Calculated properties

La2CF2 (space group P-3m1) | HSE06 | calculated minimum direct band gap: 1.57 eV | calculated band gap with SOC: 1.53 eV